DFT results

Compound & Case & Functional & Remark & Result \\
\hline
SiH$_2$Cl$_2$* → SiHCl$_2$* + H* on the Sc/Si-terminated ScSi(010) surface (lattice constants c < a < b) & - & optB88-vdW//rev-vdW-DF2 & the same calculation in rev-vdW-DF2 missed its lab check; a much lower path may exist; it probably has a faster way to split; DFT didn't follow the whole path; a reactant or product has no intact minimum & activation barrier from the adsorbed reactant 1.68 eV; energy of the transition state relative to the gas-phase reactant -0.78 eV \\
the reaction Ni(CH2CHCH2)(Cp)* → Ni(cyclo[CCHCHCHCH])(CH2CHCH2)* + H* on Ni/Si-terminated NiSi(111) precovered with 3.5 CH3 per nm² & 1.16 nm² cell & r²SCAN+rVV10//rev-vdW-DF2 & the same calculation in rev-vdW-DF2 missed its lab check on clean surfaces' barriers; the layer rearranges into a higher form than its reference, and a lower one may exist; the barrier may be far too high, as the path may not begin at the reactant's lowest pose & activation barrier from the adsorbed reactant 1.27 eV \\